{"formula": "(11-20) ordered ZnSe₀.₅Te₀.₅ surface", "sg": "R3m, no. 160", "case": "8.3 Å film", "xc": "LDA", "E_vac − E_CBM [eV]": 3.8}
{"formula": "Hf1 S2 Sn1 Te2", "sg": "Pm, no. 6", "case": "two-dimensional structure, 2 layers", "xc": "PBEsol", "remark": "doubtful", "electron work function [eV]": 5.4}
{"formula": "As1 Li8 O12 Sb1 V2", "sg": "C2, no. 5", "xc": "PBE", "remark": "not the ground state", "density ρ [g/cc]": 4.041, "mean nearest-neighbour distance [Å]": 2.004, "a-axis length [Å]": 9.835, "b lattice parameter [Å]": 8.912, "lattice parameter c [Å]": 5.188, "lattice angle β of the conventional cell [degrees]": 99.32}
{"formula": "(1 1 0) Al1 Ru1 Ti2 surface", "sg": "P4/mmm, no. 123", "case": "8.8 Å film", "xc": "SCAN", "electronic density of states near the Fermi level (within about 0.2 eV) [states/eV per atom]": 0.752}
{"formula": "monoclinic gallium oxide", "xc": "PBE", "a-axis length [Å]": 12.45, "b lattice parameter [Å]": 3.083, "lattice parameter c [Å]": 5.877, "density ρ [g/cc]": 5.681, "mean nearest-neighbour distance [Å]": 1.888, "lattice angle β of the conventional cell [degrees]": 103.7, "observed": "a = 4.982, c = 13.433 Å (298 K, on the paper's own axes), density 5.94 g/cm³ (β)"}
{"formula": "B1 Ni1 Pb2 Ti5", "sg": "Amm2, no. 38", "xc": "MS2", "electronic density of states near the Fermi level (within about 0.4 eV) [states/eV per atom]": 0.870, "spin polarization around the Fermi energy [%]": -9.31, "highest spin moment of any atom [Bohr magnetons]": 0.518}
{"formula": "BaCuP", "sg": "P63/mmc", "case": "neutral H interstitial, 24-atom cell", "xc": "RPBE", "electronic density of states near the Fermi level (within about 0.4 eV) [states/eV per atom]": 0.209}
{"formula": "(11-20) Co2 Nb1 Sb2 Sc1 surface", "sg": "R3m, no. 160", "case": "8.3 Å film", "xc": "LDA", "surface energy γ [J m-2]": 2.1}
{"formula": "ordered Cd₀.₅Zn₀.₅Se", "sg": "Cm, no. 8", "xc": "SevenNet-0 (machine-learned potential)", "average volume per atom [A^3/atom]": 27}
{"formula": "(11-20) CuPt-ordered Ga₀.₅Al₀.₅As surface", "case": "16.0 Å film", "xc": "HSE06@PBE", "E_vac − E_CBM [eV]": 3.9}
{"formula": "PdNiAlBi", "sg": "Pmn21", "case": "(100) surface, 4.2 Å film", "xc": "PBE", "electronic density of states near the Fermi level (within about 0.2 eV) [states/eV per atom]": 0.529}
{"formula": "spinel cadmium indate", "case": "neutral point defect Cdᵢ, 28-atom cell", "xc": "PBEsol", "calculated width of the largest electronic gap close to EF [eV]": 0.370, "calculated energy separation between the highest filled and lowest empty states [eV]": 0.000}
{"formula": "ordered In₀.₆₂₅Ga₀.₁₂₅Al₀.₂₅N", "sg": "Cm, no. 8", "case": "point defect Ge_{In} (site 4 of 5), 10% Ge", "xc": "r2SCAN", "a-axis length [Å]": 22.68, "b lattice parameter [Å]": 3.358, "lattice parameter c [Å]": 5.847, "doped-site bond distance d_avg, averaged over the 4 nearest neighbours [Å]": 1.937, "ΔV/V (per-atom volumes) [%]": -1.272}
{"formula": "Mg2 Sr3 Zr3", "sg": "P-4m2, no. 115", "case": "neutral point defect v_{Mg} (8-fold site), 32-atom cell", "xc": "PBE", "electronic density of states near the Fermi level (within about 0.4 eV) [states/eV per atom]": 1.451}
{"formula": "ordered In₀.₇₅Ga₀.₂₅N", "sg": "P3m1, no. 156", "case": "point defect Sn_{Ga}, 1 in 4", "xc": "MACE-MPA-0 (machine-learned potential)", "ΔE_sub [eV]": 1.2}
{"formula": "Co3 Ge2 Si1 Ti3", "sg": "P3, no. 143", "case": "point defect As_{Ge} (next to 3 Co and 6 Ti), 1 in 6", "xc": "PBEsol", "a-axis length [Å]": 6.031, "lattice parameter c [Å]": 3.719, "doped-site bond distance d_avg, averaged over the 9 nearest neighbours [Å]": 2.513, "ΔV/V (per-atom volumes) [%]": -0.185}
{"formula": "ScCoTe", "sg": "F-43m", "case": "(110) surface, 6.3 Å film", "xc": "PET-OMat-S (machine-learned potential)", "surface energy γ [J m-2]": 1.1}
{"formula": "Hf3 N4 Nb1", "sg": "C2/m, no. 12", "xc": "SevenNet-0 (machine-learned potential)", "heat of formation [eV per atom]": -1.6}
{"formula": "Nb2C", "sg": "P-3m1", "case": "(11-20) surface, 7.8 Å film", "xc": "PW91", "electronic density of states near the Fermi level (within about 0.2 eV) [states/eV per atom]": 0.618}
{"formula": "C1 Nb2 S2", "sg": "R-3m, no. 166", "case": "two-dimensional structure, 1 layer", "xc": "PBE", "electronic density of states near the Fermi level (within about 0.2 eV) [states/eV per atom]": 0.290}
{"formula": "Rb3Cr2Cl9", "sg": "P63/mmc", "case": "Ta substituting for Cr, 1 in 4", "xc": "r2SCAN+rVV10", "cell spin magnetic moment [Bohr magnetons]": 11, "highest spin moment of any atom [Bohr magnetons]": 2.956}
{"formula": "MoN (molybdenum mononitride)", "sg": "P6₃/mmc, no. 194", "case": "(11-20) surface plane, 4.3 Å film", "xc": "PBE", "surface energy γ [J m-2]": 2.3}
{"formula": "Co1 Ni3 Rh1", "sg": "Imm2, no. 44", "xc": "PBE", "total magnetic moment per atom [Bohr magnetons per atom]": 0.9}
{"formula": "InAl2P3", "sg": "P3m1", "case": "(11-20) surface, 4.0 Å film", "xc": "LDA", "E_vac − E_CBM [eV]": 4.0}
{"formula": "ordered Si₀.₅Ge₀.₂₅Sn₀.₂₅", "sg": "P3m1, no. 156", "xc": "RPBE", "remark": "doubtful", "electronic density of states near the Fermi level (within about 0.2 eV) [states/eV per atom]": 0.039}
{"formula": "Hf2ZrS2Se4", "sg": "P3m1", "case": "Cl substituting for S (next to 3 Hf), 12.5% Cl", "xc": "r2SCAN+D3(BJ)", "calculated width of the largest electronic gap close to EF [eV]": 0.440, "calculated energy separation between the highest filled and lowest empty states [eV]": 0.000}
{"formula": "(1 1 0) Al2 Ni1 Ru1 surface", "sg": "P4/mmm, no. 123", "case": "6.4 Å film", "xc": "PBE", "surface energy γ [J m-2]": 1.9}
{"formula": "Ga6N5P", "sg": "Cm", "case": "O substituting for N (site 3 of 5), 1 in 10", "xc": "SevenNet-l3i5 (machine-learned potential)", "ΔE_sub [eV]": -1.4}
{"formula": "(1 0 0) Ag2 Cu1 Sn1 surface", "sg": "Pmmn, no. 59", "case": "9.4 Å film", "xc": "PET-OMat-S (machine-learned potential)", "surface energy γ [J m-2]": 0.6}
{"formula": "MgZnO2", "sg": "P3m1", "case": "N substituting for O (site 1 of 8), 1 in 24", "xc": "PBE", "a-axis length [Å]": 3.297, "lattice parameter c [Å]": 20.97, "doped-site bond distance d_avg, averaged over the 4 nearest neighbours [Å]": 2.021, "ΔV/V (per-atom volumes) [%]": 0.421}
{"formula": "(11-20) C1 O1 Tl2 surface", "sg": "P3m1, no. 156", "case": "7.7 Å film", "xc": "LDA", "electronic density of states near the Fermi level (within about 0.2 eV) [states/eV per atom]": 0.269}
{"formula": "(1 1 0) Mo1 N1 W1 surface", "sg": "I4₁md, no. 109", "case": "7.5 Å film", "xc": "PBE", "electron work function [eV]": 4.3}